First-principles data

Task: estimate the r²SCAN hyperfine tensors in a cluster-correlation expansion result for the negatively charged NV center in cubic SiC strained by (+2%, +2%, +2%) with ¹³C and ²⁹Si abundances of 2.7% and 2%.
Answer: T_2,Ramsey 0.647 µs and spin–spin relaxation time T_2 (Hahn echo) 1.45 ms

Q: What does r²SCAN hyperfine tensors in a cluster-correlation expansion (single nuclei) give for 3C-SiC:ClV⁺ (3.32% C-13, 0.5% Si-29) with strain (%) = (0, 0, +1)?
A: The T_2,Ramsey is 0.959 µs.

Task: estimate the r²SCAN hyperfine tensors in a cluster-correlation expansion (single nuclei) result for the NV⁻ center in diamond with 2.27% ¹³C.
Answer: T_2,Ramsey 0.504 µs